Computed values

1. HZO (HfZrO$_4$) (Pc), O$_\text{i}$–W$_\text{Hf}$ center, polar o-phase, alternating Hf/Zr (001) layers, q = +2, 3-coordinate O site, defect point group C1: HSE06 at r2SCAN's lattice O-O bond distance at the defect site 1.405 angstrom
2. beta-gallium oxide, O$_\text{i}$–O$_\text{i}$ center, q = 0, 3-fold coordinated O site, C1 symmetry (nearly Cs): HSE06 at r2SCAN's lattice O–O distance, 2nd shortest at the defect (80-site supercell, 1 k-point) 1.431 angstrom, d$_{min}$(O–O) at the defect (cell of 80 lattice sites, single k-point) 1.428 angstrom
3. ferroelectric orthorhombic hafnium oxide, O$_\text{i}$ defect, defect charge 0, O site with CN = 3, C1 point symmetry: HSE06 at r2SCAN's lattice O-O bond distance at the defect site 1.421 angstrom
4. hexagonal lanthanum oxide, O$_\text{i}$–Y$_\text{La}$ center, defect charge 0, O site with CN = 6, C1 point symmetry: HSE06 at r2SCAN's lattice O-O bond distance at the defect site 1.433 angstrom